Calculated properties

Cd4 Mn1 Se1 Te4 (space group R3m); TASK (remark: not the ground state); largest spin moment on one atom 4.569 μB
Zn3InGaS6 (space group R3m); MACE-MPA-0 (machine-learned potential); lowest optical phonon at the zone centre (negative if imaginary) 33.23 cm⁻¹
Ba1 Ca2 O1 P2 Sr1 (space group I4mm); DFT (PBEsol) (remark: doubtful); mean electronic relative permittivity 8.177; long-wavelength refractive index (mean over directions) 2.860
CSi3 (space group P-6m2); SCAN+rVV10; volume 15 Å³ per atom
Co2HfGa (space group P4/mmm), -3% biaxial strain in the (001) plane; r2SCAN meta-GGA; lattice constant a 3.909 Å; lattice constant c 3.406 Å; density 11.68 g/cm³; mean distance to the nearest neighbour 2.592 Å; shortest distance from Ga to its first shell of neighbours 2.592 Å; longest distance from Ga to its first shell of neighbours 2.764 Å
F5 Li2 Sc1 (space group Immm), P = 6 GPa; HSE06+BSE; binding energy of the lowest direct exciton 2.960 eV; energy of the lowest bright exciton 5.932 eV; refractive index at 589 nm with excitons 1.503
TaMo7 (space group P4/mmm); SevenNet-0 (machine-learned potential) (remark: without LO-TO splitting); highest zone-center phonon 182 cm⁻¹
As4 Ge1 K4 Si1 (space group I222); rev-vdW-DF2; formation energy -0.4 eV per atom
Al1 Ba2 O6 V1 (space group Fm3̄m), using the Sr₂AlVO₆ cell parameters; PBE0-1/3; calculated band gap 4.2 eV
Al3 Ru1 Sn2 Ti3 (space group P6̄2m); r2SCAN meta-GGA; density 5.821 g/cm³; mean distance to the nearest neighbour 2.587 Å; lattice constant a 6.856 Å; lattice constant c 3.945 Å; mean distance from the Ti site to its 11 nearest neighbours 2.992 Å
B1 aluminum phosphide; r2SCAN meta-GGA; volume 16 Å³ per atom
Fe2 In3 Mn1 (space group Cmmm); HSE06 hybrid DFT; formation energy 0.1 eV per atom